Computed values

| compound | symmetry | system | functional | remark | result |
|---|---|---|---|---|---|
| orthorhombic NiGe | Pnma, no. 62 | (001) facet, slab thickness = 8.8 Å | MACE-MPA-0 (machine-learned potential) | - | γ_surf 1.24 J/m^2 |
| rock-salt YSb | - | (001) facet, slab thickness = 9.2 Å | PBE | doubtful: it includes the strain energy of another functional's geometry | γ_surf 0.57 J/m^2 |
| Ti4CN3 | C2/m | (010) surface, 7.5 Å film | rev-vdW-DF2 | - | work function φ 3.62 eV |
| GeSe | - | sheet | PW91 | - | ionization potential (IP) 4.32 eV |
| CoNiGeSi | Pmc21, no. 26 | (010) facet, slab thickness = 5.8 Å | PBEsol | - | γ_surf 2.26 J/m^2 |
| AlB5N6 | Cm, no. 8 | neutral O_i, simulation box of 36 atoms | rVV10 | - | computed largest gap near EF 1.718 eV; computed E_LUMO − E_HOMO 1.718 eV |
| TaS2 | R-3m, no. 166 | sheet, 1L | LDA | - | density of states N(E) averaged over approximately EF ± 0.2 eV 0.506 states/eV per atom |
| Si5C | Imm2, no. 44 | (100) facet, slab thickness = 5.3 Å | PBE | - | density of states N(E) averaged over approximately EF ± 0.2 eV 0.548 states/eV per atom |
| MoSeTe | P-6m2, no. 187 | neutral Se_Te, vs. pure elements, 24 atoms/cell | PET-OMAD-S (machine-learned potential) | doubtful: it includes the strain energy of another functional's geometry | formation energy -0.73 eV |
| SnGeCr2Te6 | - | sheet | revTPSS | doubtful | electron affinity (EA) 4.69 eV |
| SnGe5Si2 | P3m1 | neutral Sn-on-Ge antisite (next to 4 Si), 32-atom cell, from the pure elements | r²SCAN | - | formation energy 0.35 eV |
| Mg3ZnO4 | Pm-3m, no. 221 | neutral V_O (next to 6 Mg), vs. pure elements, 32 atoms/cell | PBEsol | - | formation energy 6.87 eV |